1. PdCuZnAl (space group F-43m), (110) surface, 4.2 Å film: r²SCAN+SOC (remark: doubtful: the k-mesh, or the interpolation on it, may be too coarse) WF 4.67 eV
2. L12 Mn3Ge, substitutional Sn impurity at the Mn site (Sn_Mn), 1 in every 24 substituted: HSE06 (remark: doubtful) net spin magnetisation per cell 87.03 Bohr magnetons
3. CoMnV6 (space group P4/mmm, no. 123), substitutional Ga impurity at the Co site (Ga_Co), 1 in every 4 substituted: PBEsol ΔE_sub 0.53 eV
4. (010) ordered CaGa1.5Al0.5 surface (space group Cm, no. 8), film 9.0 angstroms in thickness: r²SCAN+D3(BJ) E_surf 1.15 J/m2
5. CoFe5Ti7 (space group Cm, no. 8): SevenNet-0 (machine-learned potential) mean atomic volume 13.5 Å^3/atom
6. (100) Cu2PtMn surface (space group I4/mmm, no. 139), film 3.7 angstroms in thickness: r2SCAN mean nearest-neighbour (NN) spacing 2.546 Å, height difference between the highest and lowest nuclei in the film 2.249 Å, minimum interatomic distance 2.538 Å
7. W3MoGe2Si6 (space group C2/m): HSE06 bulk modulus B0 227 GPa
8. SrCa2Cu2 (space group Cc), neutral Cu-on-Ca antisite (3-fold site), 30-atom cell, from the pure elements: HSE06 (remark: doubtful: it includes the strain energy of another functional's geometry) formation enthalpy 0.95 eV